Crystal  System  Functional  Remark  Calculated host bandgap before doping [eV]  Calculated ΔEg on doping (host-like band edges) [eV]
hexagonal SiC (4H, P6₃mc) with 3.0×10²¹ V atoms/cm³ occupying 6.25% of the Si positions  periodic array of neutral dopants, site beside 4 C (quasi-cubic), at the undoped r2SCAN lattice, no spin-orbit coupling  HSE06 on r2SCAN geometries  not checked against measurements  3.137  0.112